PBEsol ΔSCF on r²SCAN+rVV10 geometries predicts that a Ru atom (in C8H10O2Ru; bonded to 6 C, and to Pt of the surface) of the adsorbed product of the step Ru(dmbd)(CO)3 → Ru(dmbd)(CO)2* + CO* (dmbd = 2,3-dimethylbutadiene) on adsorbate-free Pt(111) (θ = 0.94 nm⁻²) (remark: its lab check passed, but had no case like this; the program warned about the relaxation's electronic state; its calibration, in a metal, may not carry over; the product may have lower forms; less sure for a transition metal in a compound) has a core-level Ru 3d5/2 binding energy (from the Fermi level, calibrated to one measured line) of 280.15 eV. PBEsol ΔSCF on r²SCAN+rVV10 geometries predicts that a surface Ru atom (bonded to 9 Ru, and to N of the adsorbate; 1.2 Å below the adsorbate-free surface's top heavy atom) beside intact adsorbed benzotriazole on Ru(0001) surface with a 1/4 ML p(2×2) oxygen adlayer in hcp hollow sites (θ = 0.99 nm⁻²) (remark: its lab check passed, but had no case like this) has a core-level Ru 3d5/2 binding energy (from the Fermi level, calibrated to one measured line) of 279.76 eV and a core-level Ru 3d5/2 binding-energy shift (relative to the substrate's own line) of -0.23 eV. PBEsol ΔSCF on r²SCAN+rVV10 geometries predicts that a surface Ru atom (bonded to 6 Al and 4 Ru, and to N of the adsorbate; 0.2 Å above the adsorbate-free surface's top heavy atom) beside intact adsorbed NF3 on clean (110)-oriented RuAl surface (θ = 1.00 nm⁻²) (remark: its lab check passed, but had no case like this; its calibration, in a metal, may not carry over; at best metastable, as a reacted form is lower) has a core-level Ru 3d5/2 binding energy (from the Fermi level, calibrated to one measured line) of 279.02 eV. RPBE ΔSCF on r²SCAN+rVV10 geometries gives a Ru atom (bonded to 10 C) of gaseous (2,4-dimethylpentadienyl)(ethylcyclopentadienyl)ruthenium (Ru(EtCp)(dmpd)) (isolated molecule) (remark: its lab check passed, but lacked some of these elements; its calibration, in a metal, may not carry over; less sure for a transition metal in a compound) a core-level Ru 3d5/2 binding energy (from the vacuum level, calibrated to one measured line) of 285.50 eV.